Relaxed structures from a DFT study of an O vacancy holding one H in amorphous In-La oxide (In:La = 5:1)

They can include metastable forms and reference structures, such as a clean host or a free molecule. Learned potentials proposed many of the starting structures, and made any amorphous part.

A periodic cell (HIn50La10O89, charge +1), relaxed in HSE06:
150
Lattice="12.7259 0 0 0 12.7259 0 0 0 12.7259" pbc="T T T"
O 6.328 1.718 0.129
In 2.388 7.41 0.105
O 11.464 10.085 0.069
O 0.318 2.767 0.205
In 7.744 10.926 0.235
In 1.88 4.213 0.262
O 8.218 3.965 0.546
La 8.472 6.281 0.605
O 3.845 3.26 0.743
In 6.025 3.826 0.701
O 3.734 10.052 0.724
In 0.705 0.689 0.779
O 10.349 7.711 0.979
O 11.243 4.825 1.058
O 1.167 6.04 1.148
O 9.644 11.728 1.067
La 3.88 12.338 1.103
O 1.323 11.347 1.219
O 6.102 6.092 1.299
O 6.209 11.712 1.379
La 5.442 8.583 1.453
In 10.229 9.709 1.635
In 12.004 6.717 1.671
O 8.047 9.295 1.767
O 8.824 1.587 1.939
In 6.828 0.823 2.14
O 3.201 7.792 2.067
O 2.205 1.097 2.185
In 12.215 3.223 2.186
O 12.048 1.014 2.4
O 0.285 8.529 2.384
In 2.213 9.686 2.4
O 1.506 3.842 2.477
O 6.556 3.336 2.718
In 10.155 0.104 2.778
In 3.364 2.751 2.79
In 8.764 3.505 2.988
O 8.291 5.691 3.038
O 4.994 1.08 3.073
O 4.132 4.868 3.09
O 3.137 11.448 3.201
In 6.14 5.36 3.319
La 2.278 5.944 3.447
O 10.768 3.647 3.587
In 7.773 10.199 3.644
O 10.005 10.597 3.559
O 11.322 6.669 3.697
O 5.582 9.604 3.679
O 7.503 12.26 3.826
La 1.157 12.661 3.967
H 2.242 9.202 4.222
In 12.212 8.597 4.269
In 9.265 7.054 4.355
La 4.841 11.842 4.698
O 8.009 2.496 4.808
O 3.662 2.622 4.836
In 5.778 2.612 4.789
O 7.769 8.438 4.843
O 12.71 10.592 4.762
O 10.365 0.415 4.859
O 0.898 4.896 5.12
In 11.478 5.019 5.163
O 6.286 4.681 5.287
In 5.497 8.632 5.51
In 8.222 0.54 5.571
O 10.508 8.544 5.562
O 0.825 1.71 5.72
In 10.833 11.109 5.665
O 9.443 5.657 5.779
O 2.52 11.85 5.79
O 0.731 7.981 5.862
O 5.991 0.837 5.955
In 1.845 9.841 6.065
In 2.226 3.393 6.184
O 3.311 5.411 6.263
O 6.117 10.418 6.365
O 8.804 11.408 6.435
In 11.453 1.575 6.476
O 10.946 3.524 6.497
O 3.627 8.837 6.503
La 8.485 3.915 6.755
In 1.408 6.219 6.836
O 12.168 12.404 6.89
O 5.833 7.252 6.998
In 5.26 5.195 7.083
O 11.968 6.098 7.067
La 8.533 9.03 7.114
In 1.741 0.407 7.214
In 11.809 8.234 7.38
O 9.154 1.36 7.474
O 3.004 1.996 7.579
O 5.825 3.181 7.56
O 10.707 10.06 7.66
In 4.96 1.282 7.803
O 0.817 9.884 7.888
O 1.301 4.403 7.99
In 4.127 7.742 8.227
In 5.643 10.887 8.316
O 3.965 12.149 8.285
In 11.843 4.41 8.354
In 8.679 12.105 8.446
O 7.197 5.097 8.54
O 11.786 2.199 8.645
O 6.683 0.026 8.741
O 2.143 7.182 8.744
In 12.108 11.398 8.689
O 7.629 10.284 8.917
O 9.79 4.253 8.987
O 4.373 5.747 9.149
O 1.152 0.032 9.17
O 8.991 7.884 9.189
O 12.125 7.702 9.333
In 9.817 2.1 9.437
O 5.069 9.171 9.438
In 6.365 3.51 9.597
In 8.669 5.922 9.714
In 1.146 8.823 9.697
O 10.313 12.501 9.675
In 2.169 5.129 9.759
O 5.036 1.83 9.97
In 2.983 12.273 10.13
O 7.87 2.269 10.343
O 12.613 4.514 10.368
O 12.217 10.295 10.381
La 0.364 1.901 10.532
In 7.532 8.864 10.469
O 2.406 10.336 10.71
In 6.478 0.492 10.82
O 2.255 3.302 10.83
In 5.077 6.193 11.106
O 7.145 6.812 11.12
La 10.932 8.324 11.147
O 4.845 11.915 11.184
O 5.511 4.188 11.405
O 9.898 6.019 11.413
In 4.402 9.835 11.381
O 10.441 2.433 11.484
O 9.097 9.892 11.546
In 3.918 2.408 11.566
O 2.811 5.681 11.696
In 10.454 11.698 11.693
In 11.138 4.386 11.78
O 0.889 8.388 11.831
O 8.27 12.678 11.768
O 2.577 0.727 11.883
O 12.391 12.663 11.888
O 4.299 7.83 12.029
O 6.397 9.553 12.091
In 0.664 10.551 12.159
In 8.578 2.041 12.454
